bixbyite In2O3 (Ia-3), Au on In's site, charge +1, spin 1/2, on the In site with 6 O at a mean 2.18 Å, about Ci symmetry | r2SCAN on HSE06 geometries (remark: this charge is never the stable one) | net spin on all the Au atoms: 0.37 electrons | net spin on all the In atoms: 0.00 electrons | net spin on all the O atoms: 0.63 electrons